First-principles data

* Ca10CuAg (space group I4/mmm), (110) plane strained biaxially by +2.4%: PET-OMat-S (machine-learned potential) strain energy 5.310 meV/atom, mean in-plane stress (negative in compression) 0.974 GPa
* YbPdAu4 (space group F-43m): MACE-MPA-0 (machine-learned potential) (remark: without LO-TO splitting) ω_max(Γ) 218 cm-1
* BaMgPtGe2 (space group I-4m2): PBEsol lowest zone-centre optic mode frequency (negative when imaginary) 61.76 cm-1, phonon contribution to the basal-plane electrical resistivity at room temperature 29.22 μΩ-cm, ρph(300 K) along c 33.25 μΩ-cm, λ 0.416, electronic mean free path at room temperature 6.518 nm
* corundum-type manganese(III) oxide: PET-OMat-S (machine-learned potential) lowest zone-centre optic mode frequency (negative when imaginary) -344.8 cm-1